First-principles data

With LDA, we obtain for CoCrVNb (space group I4/mmm, #139) a magnetic moment per atom of 0.0 Bohr magnetons per atom.

With PBEsol, we obtain for GdPd2Si3 (space group P6/mmm) a magnetic moment per atom of 1.1 Bohr magnetons per atom.

With HSE06, we obtain for CuCsF3 (space group P4/mbm, #127) a magnetic moment per atom of 0.2 Bohr magnetons per atom.

Calculations on Sn2VTaSe8 (space group P-1, #2) with HISS yield a magnetic moment per atom of 0.2 Bohr magnetons per atom.

With HSE06, we obtain for the (110) surface of Pt2Ni8Ga (space group C2/m) (6.9 Å film) a magnetic moment per atom of 0.7 Bohr magnetons per atom.

With PBEsol+SOC, we obtain for PuB2C (space group R-3m) a magnetic moment per atom of 1.0 Bohr magnetons per atom.

Calculations on a (110) slab of ZnAgTi4 (about 8 Å thick, with Au for the outermost Ag) with PBEsol yield a magnetic moment per atom of 0.3 Bohr magnetons per atom.

Calculations on Rh3Mn2Sb (space group P-3m1, #164) with HSE06 yield a magnetic moment per atom of 1.7 Bohr magnetons per atom.

Calculations on MnScCsBr6 (space group P312, #149) with r²SCAN yield a magnetic moment per atom of 0.6 Bohr magnetons per atom.

Calculations on the (001) surface of Rh4Ni (space group Immm) (6.6 Å film) with WC (remark: doubtful) yield a magnetic moment per atom of 0.3 Bohr magnetons per atom.

With r2SCAN+rVV10, we obtain for a (100) slab of AlFe2 (space group I4/mmm, #139) (5.7 Å film) a magnetic moment per atom of 1.8 Bohr magnetons per atom.

Calculations on a (001) slab of CrLaS3 (space group Pnma, #62) (19.4 Å film) with HSE06 yield a magnetic moment per atom of 0.6 Bohr magnetons per atom.

With HSEsol, we obtain for the (001) surface of Mo2IrNiGe2 (space group P-4m2) (6.3 Å film) a magnetic moment per atom of 0.4 Bohr magnetons per atom.

With PBEsol, we obtain for a (111) slab of PuGe3 (space group Pm-3m, #221) (7.2 Å film) (remark: not the ground state) a magnetic moment per atom of 1.3 Bohr magnetons per atom.

Calculations on the (11-20) surface of CoNiCu3 (space group R3m) (3.7 Å film) with PBEsol yield a magnetic moment per atom of 0.5 Bohr magnetons per atom.

With r²SCAN, we obtain for a (11-20) slab of PtU (space group R-3m, #166) (5.7 Å film) a magnetic moment per atom of 1.6 Bohr magnetons per atom.

Calculations on diiron silicide (space group P-3m1, #164) with SOGGA yield a magnetic moment per atom of 0.7 Bohr magnetons per atom.

Calculations on a (010) slab of CrTi5N6 (space group C2/m, #12) (4.4 Å film) with HSE06 (remark: not the ground state) yield a magnetic moment per atom of 0.0 Bohr magnetons per atom.

Calculations on FeGaBa4Se2 (space group Pm, #6) with r²SCAN yield a magnetic moment per atom of 0.3 Bohr magnetons per atom.

Calculations on a (311) slab of L12 PtFe3 (space group Pm-3m, #221) (6.6 Å film) with N12 yield a magnetic moment per atom of 2.2 Bohr magnetons per atom.

With LDA, we obtain for SnVS4 (space group C2/m, #12) a magnetic moment per atom of 0.1 Bohr magnetons per atom.

With PBEsol, we obtain for a (110) slab of RhMnHf2 (about 9 Å thick) a magnetic moment per atom of 0.3 Bohr magnetons per atom.

Calculations on a (100) slab of Ni8Mo (space group I4/mmm, #139) (7.4 Å film) with AM05 yield a magnetic moment per atom of 0.2 Bohr magnetons per atom.

Calculations on an ultrathin sheet of NiSn2F6 (space group P-3, #147) (2 layers) with TASK yield a magnetic moment per atom of 0.2 Bohr magnetons per atom.

Calculations on the (001) surface of UGeO4 (space group I41/a) (8.2 Å film) with PBEsol yield a magnetic moment per atom of 0.3 Bohr magnetons per atom.

With r²SCAN, we obtain for a (100) slab of AgPd6Mn2 (space group C2/m, #12) (8.2 Å film) (remark: not the ground state) a magnetic moment per atom of 1.1 Bohr magnetons per atom.

With r2SCAN+rVV10, we obtain for FeZrSb (space group P63mc, #186) a magnetic moment per atom of 0.5 Bohr magnetons per atom.

Calculations on a (010) slab of NiCo8Fe2Mn (space group Cmm2, #35) (10.5 Å film) with r²SCAN yield a magnetic moment per atom of 2.0 Bohr magnetons per atom.

With r²SCAN, we obtain for MoCu2O5 (space group C2/m, #12) (remark: doubtful) a magnetic moment per atom of 0.2 Bohr magnetons per atom.

Calculations on a (110) film of Ir2Co (about 9 Å thick ({100} on the underlying cubic axes)) with HSE06 yield a magnetic moment per atom of 1.0 Bohr magnetons per atom.

Calculations on a (001) slab of Al12V (space group Im-3, #204) (3.8 Å film) with r2SCAN+rVV10 yield a magnetic moment per atom of 0.3 Bohr magnetons per atom.

With HSE06, we obtain for a (101) slab of Co2Sr3O4Cl2 (space group I4/mmm, #139) (3.8 Å film) a magnetic moment per atom of 0.5 Bohr magnetons per atom.